Computed values

SiOₓ (amorphous, x = 1.75, cell formula Si₄₀O₇₀), reaction Si-O + H2 → Si-H + H-O of one molecule with one Si-O bond, at one 1.61 Å bond picked as typical, with the attacked Si bonded to 4 O, and the leaving O to 2 Si at an angle of 123° to the bond | r2SCAN+rVV10 (remark: the glass is a bond-switching model) | ZPE correction to the energy of the reactant complex (relative to the isolated molecule and pristine glass): 0.04 eV | ZPVE contribution to the reaction energy ΔEr (w.r.t. the gas-phase reactant and guest-free glass): 0.26 eV